First-principles data

formula  case  theory  remark  result
amorphous Al₂O₃ with 7.2×10¹⁴ OH/cm²  reaction Mo(CO)6 → Mo(CO)5* + CO at a full inhibitor layer of pyridine (bound by pyridine → pyridine*; 0.9 per nm²), 1.11 nm² cell  r²SCAN+rVV10  one patch of a glass that a learned potential made; the slab has a lower form  reacting Mo-O distance at the transition state 2.68 Å; reacting Mo-C distance at the transition state 2.68 Å
amorphous Si₃N₄ with 4.3 NH₂ and 4.3 NH per 100 Å² of surface  reaction [C2F3O2]* + MoO2Cl2 → Cl* + [C2F3O2]MoO2Cl at a full inhibitor layer of CF3COOH (bound by CF3COOH + NH2* → C2O2F3* + NH3; 3.4 per nm²), 1.16 nm² cell  r²SCAN+rVV10  one patch of a glass that a learned potential made; the slab has a lower form  reacting Mo-O distance at the transition state 2.37 Å; reacting Cl-Si distance at the transition state 2.34 Å; reacting Mo-Cl distance at the transition state 2.42 Å; reacting O-Si distance at the transition state 2.15 Å